Computed values

Calculations on Ba$_{2}$MnO$_{4}$ (space group Pnma) with DFT-r2SCAN yield a volume of 16.6 Å^3/atom.
With G₀W₀@r²SCAN, with the vacuum from r²SCAN, we obtain for a (001)-oriented surface of BaSiN$_{2}$ (space group Cmce) a G0W0 ionization potential of 4.49 eV and an electron affinity from one-shot GW of -0.12 eV.
Calculations on a (10$\bar{1}$0)-oriented surface of La$_{3}$CuSnS$_{7}$ (space group P6$_{3}$) with DFT-r2SCAN yield a surface energy σ of 0.60 J/m2.
With r²SCAN, averaged at 300 K, over all directions, we obtain for Lu$_{2}$HgO$_{4}$ (space group C2/m) a ⟨m$_{h}$*⟩ of 3.50 m_e.